Simulation summary

r2SCAN+rVV10 run on a free-standing (101) film of 5 cation layers cut from tetragonal (P42/nmc) HfO2, indexed on a 3.6 × 3.6 × 5.2 Å cell, bare (remark: this method missed its lab check; it may have no barrier to the lower form; only metastable) finished: percentage change from bulk in the separation of cation layers 1 and 2 (labelled from the surface inwards, mean of upper and lower faces) = -1.9 %, percentage change from bulk in the separation of cation layers 2 and 3 (labelled from the surface inwards, mean of upper and lower faces) = -0.2 %
r2SCAN+rVV10 run on freestanding (001)-oriented Hf0.5Zr0.5O2 thin film 6 cation layers thick, cut from the ferroelectric orthorhombic Pca2_1 phase, polar axis c, Hf and Zr in alternate planes, with 2 × (OH⁻ added on the positive face and H⁺ added on the negative face) per 26 Å² cell, faces named by its polarization as cut (remark: not checked against measurements; the film left that phase as it relaxed, and what it became depends on the search) finished: relaxation of the metal-layer spacing d_1,2 compared with the bulk crystal (first layer on the positive side of the polarization) = 4.0 %, relaxation of the metal-layer spacing d_2,3 compared with the bulk crystal (first layer on the positive side of the polarization) = 3.0 %, relaxation of the metal-layer spacing d_3,4 compared with the bulk crystal (first layer on the positive side of the polarization) = 3.5 %, relaxation of the metal-layer spacing d_4,5 compared with the bulk crystal (first layer on the positive side of the polarization) = 3.0 %, relaxation of the metal-layer spacing d_5,6 compared with the bulk crystal (first layer on the positive side of the polarization) = 4.0 %